[HSE06] monoclinic HfO2 (space group P2_1/c), O_{i}-W_{Hf} complex, charge +1, spin 1/2, about C1 symmetry, nucleus: O with 1 O at 2.03 Å and 3 Hf at 2.09 to 2.19 Å, 2.03 Å from the atom with the most spin (remark: this charge is never the stable one): net p spin on the atom (in its PAW sphere) = 0.349 electrons
[HSE06] wurtzite GaN (space group P6_3mc), N_{i}-Sc_{Ga} complex, charge +1, spin 1, about Cs symmetry, nucleus: N with 1 N at 1.26 Å, 2 Ga at 1.98 Å and 1 Sc at 2.59 Å, part of the defect, 1.26 Å from the atom with the most spin: net p spin on the atom (in its PAW sphere) = 0.481 electrons
[HSE06] cubic Y2O3 (space group Ia-3), Zr_{Y}-Ca_{Y} complex, charge -1, spin 1/2, on the Y site with 6 O at a mean 2.28 Å and the Y site with 6 O at a mean 2.28 Å, about C1 symmetry, nucleus: O with 1 Zr at 2.15 Å and 3 Y at 2.24 to 2.34 Å, 2.15 Å from the atom with the most spin: net p spin on the atom (in its PAW sphere) = 0.019 electrons
[HSE06] Si2N2O (space group Cmc2_1), point defect Sc_{Si}, charge 0, spin 1/2, about C1 symmetry, nucleus: N with 2 Si at 1.75 Å and 1 Sc at 2.19 Å, with the most spin: net p spin on the atom (in its PAW sphere) = 0.513 electrons
[HSE06] low quartz (SiO2), Zr_{Si}-Zr_{Si} complex, charge -1, spin 1/2, about C1 symmetry, nucleus: O with 1 Si at 1.58 Å and 1 Zr at 1.97 Å, 3.69 Å from the atom with the most spin (remark: a lower, rearranged state exists): net p spin on the atom (in its PAW sphere) = 0.013 electrons
[HSE06] h-BN (space group P6_3/mmc), Si_{B}-Mg_{B} complex, at the measured lattice, charge +1, spin 1/2, about C1 symmetry, nucleus: N with 3 B at 1.44 to 1.45 Å, 2.39 Å from the atom with the most spin: net p spin on the atom (in its PAW sphere) = 0.032 electrons
[HSE06] β-Ga2O3 (space group C2/m), point defect Hg_{Ga}, charge +1, spin 1, on the Ga site with 6 O at a mean 2.00 Å, about Cs symmetry, nucleus: O with 2 Ga at 1.83 Å and 1 Hg at 2.09 Å, 2.09 Å from the atom with the most spin: net p spin on the atom (in its PAW sphere) = 0.146 electrons
[HSE06] θ-Al2O3 (space group C2/m), N_{O}-Mg_{Al} complex, charge +1, spin 1/2, on the O site with 3 Al at a mean 1.83 Å and the Al site with 6 O at a mean 1.93 Å, about C1 symmetry, nucleus: N with 1 O at 1.38 Å and 2 Al at 1.91 to 2.10 Å, part of the defect and with the most spin: net p spin on the atom (in its PAW sphere) = 0.481 electrons
[HSE06] m-ZrO2, point defect Ir_{Zr}, charge +2, spin 3/2, about C1 symmetry, nucleus: O with 1 Ir at 1.93 Å and 2 Zr at 2.14 Å, 1.93 Å from the atom with the most spin: net p spin on the atom (in its PAW sphere) = 0.090 electrons
[HSE06] ordered Hf0.5Zr0.5O2 (space group Pc), V_{O}-Y_{Zr} complex, polar orthorhombic phase, Hf and Zr in alternate (001) planes, charge 0, spin 1/2, on the O site with 1 Hf and 2 Zr at a mean 2.11 Å, about C1 symmetry, nucleus: O with 2 Hf at 2.08 to 2.16 Å, 1 Zr at 2.13 Å and 1 Y at 3.00 Å, 4.78 Å from the atom with the most spin: net p spin on the atom (in its PAW sphere) = 0.014 electrons
[HSE06] hafnon (HfSiO4), Si_{Hf}-La_{Hf} complex, charge -2, spin 1/2, about C1 symmetry, nucleus: O with 1 Si at 1.59 Å and 1 Hf at 2.09 Å, 2.66 Å from the atom with the most spin: net p spin on the atom (in its PAW sphere) = 0.030 electrons
[HSE06] wurtzite AlN (space group P63mc), Ti on Al's site, charge 0, spin 1/2, about Cs symmetry, nucleus: N with 3 Al at 1.87 to 1.90 Å and 1 Ti at 1.96 Å, 1.96 Å from the atom with the most spin: net p spin on the atom (in its PAW sphere) = -0.009 electrons
[HSE06] c-In2O3, O_{i}-Sn_{In} complex, charge 0, spin 1/2, on the In site with 6 O at a mean 2.19 Å, about C1 symmetry, nucleus: O with 1 Sn at 2.04 Å, 1 In at 2.11 Å and 1 O at 2.14 Å, part of the defect and with the most spin (remark: this charge is never the stable one): net p spin on the atom (in its PAW sphere) = 0.511 electrons